AgTi in P-6m2, no. 187 (1/1 superlattice) was studied in DFT-r2SCAN, where its density of states within about 0.4 eV of the Fermi level equals 1.167 states/eV per atom, its Drude plasma energy (mean over directions) equals 4.340 eV, its Drude plasma energy (in the basal plane) equals 4.364 eV, its Drude plasma energy (along c) equals 4.292 eV, its resistivity times mean free path, ρλ (mean over directions) equals 8.681 10⁻¹⁶ Ω m² and its resistivity times mean free path, ρλ (in the basal plane) equals 8.627 10⁻¹⁶ Ω m².

GaAl2P2As in P3m1 (at 1 GPa) was studied in WC, where its calculated smallest direct gap equals 1.563 eV.

Within HSE06+BSE, AlBN2 in R3m is found to have a refractive index at 589 nm with excitons of 2.267.

Au2InPd in P4/mmm, no. 123 was studied in PET-OMat-S (machine-learned potential) (remark: without LO-TO splitting), where its highest zone-center phonon frequency equals 147 cm-1.